First-principles data

hafnium tantalum silicide (HfTaSi) in P4/nmm / DFT-r2SCAN / DOS near E_F (about ±0.2 eV): 0.371 states/eV per atom / orientationally averaged unscreened plasma frequency: 4.380 eV / ab-plane unscreened plasma frequency: 4.951 eV / intraband plasma frequency ω_p (E ∥ c): 2.918 eV / orientationally averaged ρλ figure of merit: 16.50 10⁻¹⁶ Ω m² / basal-plane resistivity scaling figure of merit (ρ_0λ): 13.56 10⁻¹⁶ Ω m²
Rb2AgBr3Cl in Amm2 / DFT-HSE06 / DOS near E_F (about ±0.2 eV): 0.462 states/eV per atom
strontium tin nitride (SrSnN) in P4/nmm / TM / DOS near E_F (about ±0.2 eV): 0.199 states/eV per atom
Pt-Cu-Al compound PtCuAl2 in I4/mmm / rVV10 / DOS near E_F (about ±0.2 eV): 0.223 states/eV per atom / mean Fermi velocity ⟨v_F⟩: 11.24 10⁵ m/s
Sr-Ag-In compound SrAgIn in Imm2, -2.25% biaxial strain in the (001) plane / DFT (LDA) / DOS near E_F (about ±0.2 eV): 0.638 states/eV per atom
Mg8In in I4/mmm / DFT-r2SCAN / DOS near E_F (about ±0.2 eV): 0.366 states/eV per atom
In2Ga2N3Sb in R3m / DFT-HSE06 / DOS near E_F (about ±0.2 eV): 0.185 states/eV per atom
Ru-Cd-Al compound Ru3CdAl4 in Pmmm / DFT-r2SCAN / DOS near E_F (about ±0.2 eV): 0.290 states/eV per atom
V-Mo compound VMo3 in P4/mmm / MS2 / DOS near E_F (about ±0.2 eV): 0.491 states/eV per atom / mean Fermi velocity ⟨v_F⟩: 6.825 10⁵ m/s
Ni2AgAl3 in P4/mmm / DFT-r2SCAN / DOS near E_F (about ±0.2 eV): 0.306 states/eV per atom / orientationally averaged unscreened plasma frequency: 7.039 eV / ab-plane unscreened plasma frequency: 7.053 eV / intraband plasma frequency ω_p (E ∥ c): 7.011 eV / orientationally averaged ρλ figure of merit: 9.146 10⁻¹⁶ Ω m² / basal-plane resistivity scaling figure of merit (ρ_0λ): 8.879 10⁻¹⁶ Ω m²
CoNiAgAl in Pmm2 / optB88-vdW / DOS near E_F (about ±0.2 eV): 0.976 states/eV per atom / mean Fermi velocity ⟨v_F⟩: 2.316 10⁵ m/s / spin polarization P close to the Fermi level: -42.16 % / maximum local spin moment: 0.864 μ_B
lanthanum platinum oxide (LaPtO4) in P-1, on the lattice of LaNiO4 / DFT-PBEsol / DOS near E_F (about ±0.2 eV): 0.567 states/eV per atom
Co-Ni-Hg compound CoNiHg2 in P4/mmm / DFT-r2SCAN (remark: not the ground state) / DOS near E_F (about ±0.2 eV): 0.495 states/eV per atom / mean Fermi velocity ⟨v_F⟩: 5.456 10⁵ m/s / spin polarization P close to the Fermi level: -11.46 % / maximum local spin moment: 1.845 μ_B
Al-Cu compound AlCu3 in Pmmm / DFT-PBEsol / DOS near E_F (about ±0.2 eV): 0.283 states/eV per atom / mean Fermi velocity ⟨v_F⟩: 10.45 10⁵ m/s / isotropic shear modulus μ (Hill approximation): 45.23 GPa / Young's modulus E in the Hill approximation: 123.1 GPa / Poisson's ratio ν_H in the Hill approximation: 0.361 / polycrystalline longitudinal sound velocity: 5.274 km/s; vs measured: AlCu3 (bcc, Im-3m): Young's modulus 81.4 GPa (polycrystal, 873 K)
rock-salt NbC in Fm-3m, +2% biaxial strain in the (110) plane, other dimensions held / DFT (LDA) / DOS near E_F (about ±0.2 eV): 0.381 states/eV per atom / mean Fermi velocity ⟨v_F⟩: 7.742 10⁵ m/s / orientationally averaged unscreened plasma frequency: 7.221 eV / orientationally averaged ρλ figure of merit: 7.422 10⁻¹⁶ Ω m² / energy relative to the unstrained structure: 20.52 meV atom⁻¹ / mean in-plane normal stress in the tension-positive convention: 14.31 GPa
Cr3Si-type SnMo3, -3% biaxial strain in the (001) plane / TM / DOS near E_F (about ±0.2 eV): 0.577 states/eV per atom
cadmium antimonide (CdSb2) in I4122 / optB86b-vdW / DOS near E_F (about ±0.2 eV): 0.145 states/eV per atom
Ba-Ir compound Ba2Ir in P63mc / DFT (LDA) / DOS near E_F (about ±0.2 eV): 0.690 states/eV per atom
Rh-Cu-Al compound RhCu2Al3 in Cmmm / DFT (LDA) / DOS near E_F (about ±0.2 eV): 0.216 states/eV per atom
Cu-Al compound Cu2Al5 in C2/m / r2SCAN+rVV10 / DOS near E_F (about ±0.2 eV): 0.320 states/eV per atom
Ga4BP4Sb in R3m, at 3 GPa / optPBE-vdW / DOS near E_F (about ±0.2 eV): 0.111 states/eV per atom
rock-salt indium monophosphide in Fm-3m, -0.5% biaxial strain in the (110) plane / TASK / DOS near E_F (about ±0.2 eV): 0.467 states/eV per atom / mean Fermi velocity ⟨v_F⟩: 7.102 10⁵ m/s
copper aluminum germanide (Cu6AlGe) in P-6m2 / DFT-PBEsol / DOS near E_F (about ±0.2 eV): 0.323 states/eV per atom
BaPdSi3 in I4mm / OFR2 / DOS near E_F (about ±0.2 eV): 0.376 states/eV per atom
titanium tantalum molybdenum oxide (TiTaMo2O6) in R3, on the lattice of TiVMo2O6 / DFT-r2SCAN / DOS near E_F (about ±0.2 eV): 0.686 states/eV per atom
epsilon-SnCu3 in Pmmn, +1.6% biaxial strain in the (001) plane, other dimensions held / LDA (VWN) / DOS near E_F (about ±0.2 eV): 0.270 states/eV per atom
barium copper oxide (Ba2CuO3) in Immm, +1% uniaxial strain along [001] / DFT-HSE06 / DOS near E_F (about ±0.2 eV): 0.089 states/eV per atom / energy relative to the unstrained structure: 0.612 meV atom⁻¹ / uniaxial stress (tension positive): 1.077 GPa
CuAuAgSbTe4 in P222 / DFT-r2SCAN / DOS near E_F (about ±0.2 eV): 0.634 states/eV per atom
barium ruthenium iridium arsenide (BaRuIrAs2) in I-4m2 / WC / DOS near E_F (about ±0.2 eV): 0.469 states/eV per atom
ruthenium palladium nickel germanide (RuPd2NiGe2) in P-4m2, +1.5% uniaxial strain along [001], other dimensions held / HISS / DOS near E_F (about ±0.2 eV): 0.437 states/eV per atom
Na-Hg-Bi compound Na2HgBi in Cmcm / optB86b-vdW (remark: doubtful) / DOS near E_F (about ±0.2 eV): 0.309 states/eV per atom
LaZr3 in P4/mmm / AM05 / DOS near E_F (about ±0.2 eV): 1.363 states/eV per atom / mean Fermi velocity ⟨v_F⟩: 3.491 10⁵ m/s